First-principles data

According to r²SCAN, ScAlN2 [R-3m] (-1.6% uniaxial strain along [11-20]) has a volume of 10 Å³/atom.
According to TM, FeRuZrSi [Imm2] has a volume of 14 Å³/atom.
At the HSE level, W2TiSiC4 [P3m1] shows a formation energy from the elements of 0.2 eV atom⁻¹.
At the mBEEF level, CsH2I [Pmmn] (+2.4% biaxial strain in the (001) plane, other dimensions held) shows a total energy per atom referenced to zero strain of 2.102 meV per atom and an average of the two in-plane principal stresses (tension taken as positive) of 0.482 GPa.
According to HSE, HgSr₂O₃ [R3̄m] has a volume of 19 Å³/atom.
According to BLYP, MgRb₂I₄ [I4/mmm] has a formation energy from the elements of -1.4 eV atom⁻¹.
According to PET-OMat-S (machine-learned potential), NbRh2Al3 [P4/mmm] (+1% biaxial strain in the (001) plane) has a lowest q = 0 optical phonon frequency ν_opt (minus sign if imaginary) of 105.1 cm^-1.
According to GGA-PBEsol, Cu₂Te₂S [C2/m] ((001)-plane biaxial strain: +3%) has an electronic density of states near the Fermi level (within about 0.2 eV) of 0.464 states/eV per atom, a total energy per atom referenced to zero strain of 5.514 meV per atom and an average of the two in-plane principal stresses (tension taken as positive) of 1.334 GPa.
At the rVV10 level, PdSe₂Br₂Cl₄ [P1̄] shows a harmonic average of the effective mass of holes over crystal directions of 1.519 m_e, a G_Hill of 4.88 GPa, a polycrystalline Young's modulus (Hill) of 13.23 GPa and a Poisson's ratio νH in the Hill approximation of 0.357.
According to revTPSS, anti-CdI2-type Ti₂O has an electronic density of states near the Fermi level (within about 0.2 eV) of 0.345 states/eV per atom and an average vF of 3.960 10⁵ m/s.
According to LDA, ordered Mo₀.₅W₀.₅O₂Cl₂ [Pm] (remark: doubtful) has a harmonic average of the effective mass of holes over crystal directions of 1.476 m_e.
According to r²SCAN, Ga₃AlAs₃Bi [R3m] (remark: metallic, and in good metals electrons carry most of the heat; the lattice part leaves out scattering by electrons, so may be too high) has a lowest q = 0 optical phonon frequency ν_opt (minus sign if imaginary) of 35.58 cm^-1, an isotropic average of the lattice thermal conductivity tensor at 300 K of 15.02 W m-1 K-1, a κ_lat ⊥ c at 300 K of 19.10 W m-1 K-1 and a mean κ_lat of the monoisotopic crystal at T = 300 K of 15.22 W m-1 K-1.